First-principles data

HSE06 run on Ni5Si [Cmmm], (010) surface, 20.4 Å film finished: net magnetic moment μ = 0.46 μB per atom
HISS run on (100)-oriented V2AgO6 surface [P-1], film thickness 6.9 Å (remark: doubtful) finished: maximum local spin moment = 0.598 μ_B